Simulation summary

MS-B86bl predicts that Sb2O3 in P63mc has an electron effective mass of 0.43 m₀.